| formula | case | theory | remark | result |
|---|---|---|---|---|
| CH3CC adsorbed on Al-terminated Ni2Al3(10-11) | - | r2SCAN+rVV10//rev-vdW-DF2 | the same calculation in rev-vdW-DF2 missed its lab check | formation energy (reference species: CH4(g), H2(g)) 3.40 eV |
| [Mo(C2O4)(OH)2(H2O)2](aq) | distorted octahedral, triplet, ligand bound by 2 carboxyl O; ligand, in any protonation state: oxalate | ωB97M-V/SMD//B3LYP-D4 with no outer waters | - | Mo IAO atomic charge 1.72 e; q_IAO(ox) -1.32 e; mean net charge per inner-sphere water molecule in the intrinsic atomic orbital basis 0.18 e; average IAO charge per hydroxide ligand -0.38 e; IAO charge on the most positive H 0.448 e; integrated spin density on Mo 1.88 |
| amorphous InZnO_x (In/Zn = 1/2) | O atom (bonded to 2 In and 2 Zn at 1.89 to 2.30 Å), defect-free quenched configuration #7 | LAK on r2SCAN geometries | such values missed their lab check; a learned potential made the glass | ¹⁷O NMR quadrupolar coupling parameter C_Q -1.98 MHz |
| wurtzite Al0.75Sc0.25N with oxygen substituted on 6.25% of anion sites and a compensating cation-vacancy concentration of 2.08% of cation sites | (0001) layer, -3% biaxial strain, one quasi-random Al35Sc12N45O3 structure, lowest polarization-inversion path found with no constraint on the path, 48 formula units | LDA | not checked against measurements | ferroelectric switching barrier 80.4 meV per formula unit |
| amorphous Ga-Zn oxide (Ga:Zn = 5:1) | O atom (bonded to 2 Ga and 1 Zn at 1.84 to 1.92 Å), defect-free, quenched sample 5 | r2SCAN with semicore states | such values missed their lab check; a learned potential made the glass | ¹⁷O NMR quadrupolar coupling parameter C_Q 4.78 MHz |
| gas-phase silylation Rh(hfac)(CO)2 + SiH2Cl2 → Rh(SiHCl2)(CO)2 + Hhfac | Hhfac: hexafluoroacetylacetone (enol), hfac: hexafluoroacetylacetonate | ωB97X-D3(BJ) | an atom bridges the metal and another atom in the product | reaction entropy change ΔS at 298 K and a pressure of 1 bar 38.3 J/(mol K); zero-point energy difference (products minus reactants) 3.9 kJ mol⁻¹ |
| a-Si:H (10% H, H12Si108 cell) | reaction Si-H + NH3 → Si-NH2 + H2 of one molecule with one Si-H bond, at a 1.5 Å bond chosen as representative, where the Si under attack has one H neighbor at 1.50 Å and three Si at 2.35, 2.36 and 2.36 Å, and the leaving H is bound to 1 Si | rev-vdW-DF2 on r2SCAN+rVV10 geometries | the same calculation in r2SCAN+rVV10 missed its lab check on reaction energies; a learned potential made the glass; some cells of the glass have a lower form | energy of reaction (referenced to the free gas and pristine glass, with the byproduct desorbed to the gas phase, negative when favorable) 0.03 eV |
| HfO2 (polar orthorhombic Pca2₁) doped with Ba on 6.25% of the cation sublattice and charge-balanced by vacancies on 3.12% of O sites | (001) layer, 0% biaxial strain, one quasi-random Hf30Ba2O62 structure, lowest polarization-inversion path found with no constraint on the path, 32 formula units | HSE06 on r2SCAN+rVV10 geometries | not checked against measurements | ferroelectric switching barrier 31.7 meV per formula unit |